Simulation summary

Q: What does GGA-PBEsol give for Li5NaO6 (space group R32)?
A: The static k value is 16.1.

Task: estimate the rMS-RPBEl result for the neutral Ti(V) defect in Mo3V4Ti (space group P4/mmm) (periodic cell with 32 atoms).
Answer: density of states within about 0.4 eV of the Fermi energy 1.245 states/eV per atom

Task: estimate the HSE result for the (110) surface of NbRu2RhAl2 (space group P4mm) (6.5 Å film).
Answer: work function Φ 4.67 eV

Q: What does HSE give for Zn6Hg2SeS7 (space group P1) (middle dopant pair)?
A: The theoretical widest DOS gap near the Fermi level E_F is 2.042 eV, the theoretical HOMO-LUMO gap is 2.042 eV and the E(pair) − E(isolated defects) is 0.065 eV.

Q: What does r²SCAN give for the As(S) defect (site 2 of 2) in Bi3ScS6 (space group R-3) (sublattice concentration 1/24)?
A: The net magnetic moment of the simulation cell (spin only) is 1 μB and the maximum atom-resolved spin moment is 0.402 μB.

Q: What does HSE give for the ordered Cd0.5Zn0.5Se (100) surface (space group Pmn21) (4.1 Å thick film)?
A: The surface energy per unit area is 0.23 J/m2.

Q: What does r²SCAN give for Ni2Y2O5 (space group P42/m)?
A: The formation energy is -2.62 eV atom⁻¹.

Q: What does HSE give for CuInTe2 (copper indium telluride) (space group Pmn21) (remark: doubtful: it includes the strain energy of another functional's geometry)?
A: The formation energy is -0.37 eV atom⁻¹.
In the lab, CuInTe2 (I-42d) shows a formation enthalpy of -107.1 kJ/mol.

Q: What does GGA-PBEsol give for a (110)-oriented film of AgY2Mg (≈10 Å thick, Ag → Cu substitution at the outermost Ag sites)?
A: The work function Φ is 3.57 eV.

Q: What does HSE12s give for a (100) film of Rb2PBr5 (about 12 Å thick (on the ordered crystal's own axes))?
A: The theoretical E_gap is 3.06 eV.

Task: estimate the vdW-DF3-opt2 result for the Ir(Ru) defect in Al2Ru3La5 (space group I213) (sublattice concentration 1/12).
Answer: energy of substitution -0.92 eV

Q: What does r²SCAN give for Nb substituting for V in VMoPtNi (space group Pmmm) (1 in 8)?
A: The energy of substitution is 0.05 eV.